formula & space group & system & functional & remark & result \\
\hline
α-UO3 & P-3m1 & Cl substituting for O (2-fold site), 1 in 27 & DFT (PBEsol) & doubtful: the cells may differ in a second way, such as a distortion that only some of them made, so their differences needn't come from the stated change & unit-cell edge length a 3.705 Å; unit-cell edge length c 4.312 Å; ⟨d$_{NN}$⟩ (dopant site, 2-fold coordination) 2.528 Å; ΔV$_{atom}$/V$_{atom}$ 5.279 % \\
Al3NPAs & P1 & C substituting for P (site 2 of 2), 1 in 8 & r2SCAN+SOC & doubtful: it includes the strain energy of another functional's geometry & substitutional energy 1.3 eV \\
GaBNP & - & neutral gallium-on-boron antisite (Ga$_{\mathrm{B}}$) in a sheet, 32 atoms/cell & r2SCAN meta-GGA & - & conduction band minimum below the vacuum level 3.9 eV \\
Nb$_2$Mo$_3$Se$_{10}$ & Cm & - & MACE-MPA-0 (machine-learned potential) & doubtful: it includes the strain energy of another functional's geometry & ΔE$_f$ -0.7 eV/atom \\
Ag$_8$Zn$_2$Ga & - & slab model of the (001) surface, film thickness ~12 Å, plane indexed on the ordered lattice & DFT (PBEsol) & - & density of states N(E) averaged over approximately E$_F$ ± 0.2 eV 0.358 states/eV per atom \\
TaMoSe$_4$ & Pmma & - & HSE06+D3(BJ) & doubtful: it includes the strain energy of another functional's geometry & ΔE$_f$ -0.8 eV/atom \\
open-framework Si (Si24) & Cmcm & iridium substitutional (Ir$_{\mathrm{Si}}$) (site 3 of 3), 1/60 substitution & HSE06 hybrid DFT & - & net μ$_{spin}$ per cell 1 μB; largest local magnetic moment (spin contribution) 0.126 μB \\
VCo$_4$Al$_5$ & P4/mmm & - & DFT (PBEsol) & - & minimum optical phonon frequency ω$_{min}$ at the Γ point (imaginary modes negative) 104.6 cm^-1 \\
Ba2CuP2O8 & - & (001) film, about 13 Å thick, with Se for the outermost O & PBEsol+DMFT & - & calculated band gap E$_g$ 2.7 eV \\
Ag3Cu2Al3 & P3m1 & neutral Al vacancy (next to 6 Ag and 6 Al), 32-atom cell, from the pure elements & WC & doubtful: it includes the strain energy of another functional's geometry & formation energy E$_f$ 0.9 eV \\
Mg$_5$Pt$_3$(101) surface & I4/mcm & thickness t = 7.0 Å & r2SCAN+SOC & doubtful: it includes the strain energy of another functional's geometry & specific surface energy 1.2 J/m² \\
ScHf$_2$Co$_4$Si$_4$ & C2/m & titanium on the hafnium site (Ti$_{\mathrm{Hf}}$), 1/6 substitution & r2SCAN meta-GGA & - & substitutional energy 0.2 eV \\
PdPtGe & I-4m2 & - & DFT (PBEsol) & - & ΔE$_f$ -0.5 eV/atom \\
YMnCo$_4$ & F-43m & neutral cobalt monovacancy (V$_{\mathrm{Co}}$), relative to the pure elements, supercell of 24 atoms & r2SCAN meta-GGA & - & formation energy E$_f$ 1.4 eV \\
orthorhombic CaPbO$_3$(100) surface & - & thickness t = 5.9 Å & HSE06 hybrid DFT & - & ionisation energy 6.6 eV \\
Pd$_{12}$Sn$_3$Bi & P4/mmm & neutral tin-on-palladium antisite (Sn$_{\mathrm{Pd}}$) (site 4 of 5), 32 atoms/cell & r2SCAN+D3(BJ)-ATM & - & density of states N(E) averaged over approximately E$_F$ ± 0.4 eV 0.444 states/eV per atom \\